First-principles data

According to r²SCAN on r²SCAN+rVV10 geometries, intact adsorbed Zr(NEtMe)4 on clean NiSi(010) (Pnma setting, b the shortest axis) (adsorbate coverage of 0.44 per nm²) (remark: the thin slab distorts; the surface is metastable, as it has a lower form; partly dissociated, with a bond stretched by over 18%) has a Φ (with adsorbate) of 3.65 eV. At the r²SCAN on r²SCAN+rVV10 geometries level, intact adsorbed Ta(NtBu)(NEt2)3 on clean Mo(110) surface (adsorbate coverage of 0.65 per nm²) shows a Φ (with adsorbate) of 3.01 eV.